{"formula": "BaAgO₂", "sg": "P4/mmm", "xc": "DFT-r2SCAN", "mean density of states in a window of roughly ±0.4 eV centred on E_F [states/eV per atom]": 0.172}
{"formula": "La4Ga2Al", "sg": "R-3m", "case": "Sn substituting for Ga, 1 in 8", "xc": "BLYP", "mean density of states in a window of roughly ±0.4 eV centred on E_F [states/eV per atom]": 0.985}
{"formula": "UNi₄Zn", "sg": "F4̄3m", "case": "hafnium dopant on a uranium site, 1 out of 4", "xc": "r²SCAN+SOC", "mean density of states in a window of roughly ±0.4 eV centred on E_F [states/eV per atom]": 1.012}
{"formula": "Co4NiAg3", "sg": "Pmm2", "case": "Au substituting for Ni, 1 in 4", "xc": "DFT-PBEsol", "mean density of states in a window of roughly ±0.4 eV centred on E_F [states/eV per atom]": 1.115, "spin polarization near the Fermi level [%]": -71.56, "M_tot per cell [μ_B]": 29.33, "maximum atom-resolved spin moment [μ_B]": 1.791}